DFT results

Task: estimate the r²SCAN+rVV10 result for the band of the bend of OH bonded to Hf and Si (mixed with the Si-O stretch of OH bonded to Si; one mode per cell) at the reacting site before the step O-Hf(OMe)3* → O-HfH(OMe)2* + H2C=O (earlier: Hf(OMe)4 monomer binds at O-H and loses OMe as MeOH) on (101) surface of α-cristobalite SiO2 with 4.9 Q³ silanols/nm² (1.6 nm² cell) (remark: not checked against measurements).
Answer: infrared intensity I⊥ (per cell, field perpendicular to the surface plane) 86 km/mol